DFT results

Within DFT-PBEsol, In3Al3P2As4 (Cm) (+1.6% biaxial strain in the (010) plane) is found to have a mean electron mass of 0.06 m_e.

Sr2ZrSnO6 (Pmm2) was studied in MACE-MPA-0 (machine-learned potential), where its lowest optical phonon at the zone centre (negative if imaginary) equals 11.80 cm⁻¹.